Simulation summary

Ni2SiO4 [Fd-3m] by r2SCAN+U => shear modulus 110 GPa, Young's modulus 283 GPa [measured: shear modulus = 106 GPa (spinel, single crystal, 298 K)]
NiRhTeO6 [P4_2nm] by r2SCAN+U => shear modulus 96 GPa, Young's modulus 250 GPa
CaZnSi [P63/mmc] by r2SCAN => shear modulus 50 GPa, Young's modulus 117 GPa
PtZrO4 [Cmmm] by r2SCAN => shear modulus 87 GPa, Young's modulus 233 GPa
Y3Ge5 [Fdd2] by r2SCAN => shear modulus 46 GPa, Young's modulus 116 GPa
CaCu2Ga8 [I4/mmm] by r2SCAN => shear modulus 35 GPa, Young's modulus 92 GPa
Cs(OF2)(PF6) [P21/m] by r2SCAN+rVV10 => shear modulus 3 GPa, Young's modulus 9 GPa
Ge4SiO4TeSe5 [P-4] by r2SCAN => shear modulus 10 GPa, Young's modulus 24 GPa
Mg8AlO [P-3m1] by r2SCAN => shear modulus 31 GPa, Young's modulus 76 GPa
Ta8MoGa2Sn [C2/c] by r2SCAN => shear modulus 64 GPa, Young's modulus 173 GPa
ZnGa2GeP4 [I-4] by r2SCAN => shear modulus 57 GPa, Young's modulus 139 GPa
Dy2MgPd2 [P4/mbm] by r2SCAN => shear modulus 26 GPa, Young's modulus 69 GPa